formula & method & remark & defect segregation energy with respect to bulk NiSi₂ (negative = bound) [eV] \\
\hline
diffusion of the pair of substitutional S and a vacancy on Si sites along the Σ5 (310)[001] symmetric tilt grain boundary in fluorite NiSi2 & r2SCAN meta-GGA & not checked against measurements & -1.04 \\